Q: What does GGA-PBEsol give for tetragonal CuInPt2 [I4/mmm]?
A: The ΔH_f is -0.4 eV atom⁻¹.

Q: What does HSE give for orthorhombic GeSiTa2Zr2 [Cmcm]?
A: The ΔH_f is -0.8 eV atom⁻¹.

Task: estimate the LDA result for orthorhombic As4PdSr3 [Immm].
Answer: ΔH_f -1.0 eV atom⁻¹

Task: estimate the LDA result for SnSTe [P21/c].
Answer: ΔH_f -0.2 eV atom⁻¹

Task: estimate the r²SCAN result for trigonal Na2TiF6 (sodium hexafluorotitanate) [P-31m].
Answer: ΔH_f -3.5 eV atom⁻¹

Q: What does RPA@r²SCAN give for rhombohedral AsCdGaSe [R3m]?
A: The ΔH_f is -0.5 eV atom⁻¹.

Task: estimate the r²SCAN result for MoTaO4 [P-421m].
Answer: ΔH_f -2.5 eV atom⁻¹

Q: What does HSE give for monoclinic AlAs5GaIn2Sb [Cm]?
A: The ΔH_f is -0.2 eV atom⁻¹.

Q: What does r²SCAN+D4+SOC give for orthorhombic As2HgSr2 [Cmc21] (remark: doubtful: it includes the strain energy of another functional's geometry)?
A: The ΔH_f is -1.1 eV atom⁻¹.

Q: What does GGA-PBEsol give for rhombohedral AsB2In3Sb4 [R3m]?
A: The ΔH_f is 0.3 eV atom⁻¹.

Q: What does r²SCAN give for HfNb2N3 [P-6m2]?
A: The ΔH_f is -1.5 eV atom⁻¹.

Q: What does r²SCAN give for tetragonal GeTa2 [I4/mmm]?
A: The ΔH_f is -0.2 eV atom⁻¹.